Computed values

thermal ALD of Rh on Rh(211) from [RhCl(PF3)2]2, then H2O, doses: 10 Pa for 2 s then 100 Pa for 10 s, with 5 s purges | a mean-field microkinetic model on r2SCAN+rVV10//rev-vdW-DF2 (worse than guessing on published processes) (remark: this model missed its lab check; every site acts as a step edge in the model; saturation is unsure, as dense layers rebuild the surface; the slab's lower magnetic state isn't used; no growth of Rh, with solid Rh2O3 favoured; that may be false, as this functional puts deposition too far uphill; not yet steady) | net Rh gain per ALD cycle at a substrate temperature of 100 °C 0.085 atoms/nm²